Calculated properties

## monoclinic intermetallic Y3FeNi (space group No. 12)
DFT-r2SCAN results
volume: 23.5 Å^3/atom

## triclinic Au2CSe (space group No. 1)
r2SCAN+rVV10 results
heat of formation: 0.02 eV atom⁻¹

## rhombohedral intermetallic Nd2Co3Ga (space group No. 166)
DFT-r2SCAN results
remark: 4f levels left out
calculated E_g: 0.00 eV

## rhombohedral Cu2FeRh3O7 (copper iron rhodium oxide) (space group No. 160)
r2SCAN+U results
heat of formation: -1.04 eV atom⁻¹

## trigonal MnF2 (manganese fluoride) (space group No. 162)
r2SCAN+U results
net spin moment: 0.56 μB per atom

## tetragonal intermetallic Sc4ZrV2Fe8 (space group No. 88)
DFT-r2SCAN results
heat of formation: -0.15 eV atom⁻¹

## V2TcO7 (space group Pa-3)
DFT-HSE06 results
heat of formation: -2.17 eV atom⁻¹

## Sc2CrMoN4 (space group Cc)
r2SCAN+U results
modulus of rigidity: 168 GPa
Young's modulus of elasticity: 404 GPa